Simulation summary

Crystal  Space group  Functional  Calculated band gap [eV]
YWN3  C2/c  HSE06+D3  3.53